Computed values

tetragonal Ag2Cl3Na(100) surface in I4/mmm, slab thickness = 9.7 Å; MS1 (remark: doubtful: it includes the strain energy of another functional's geometry); surface energy σ: 0.3 J/m2
tetragonal CoNb8 in I4/mmm; HSE06; near-Fermi-level density of states (DOS, window half-width ≈ 0.4 eV): 0.729 states/eV per atom
monoclinic Cu4La3Pt2 in C2/m; WC; near-Fermi-level density of states (DOS, window half-width ≈ 0.2 eV): 0.652 states/eV per atom
Ca2ScRh7P3 in I-4m2, Ti substituting for Ca, 1 in 4; r2SCAN; substitution energy: 0.9 eV
orthorhombic Ga2GeO5 in Pnnm, B atom occupying a Ga lattice site (B_Ga) (5-fold site), 1 in every 8 substituted; PBEsol; substitution energy: 0.4 eV
Ga4Al4N7As in Cm, neutral N vacancy (site 2 of 7), 32-atom cell, from the pure elements; PBEsol; defect formation enthalpy ΔHf: 3.0 eV
monoclinic PdZn3 in C2/m, neutral Pd-site vacancy (V_Pd), supercell of 32 atoms; r2SCAN+rVV10; near-Fermi-level density of states (DOS, window half-width ≈ 0.4 eV): 0.280 states/eV per atom
AlPSSi, neutral Si-site vacancy (V_Si) in a sheet, supercell of 48 atoms; GAM; total magnetic moment per cell: 2 μ_B; maximum site-projected spin moment: 0.178 μ_B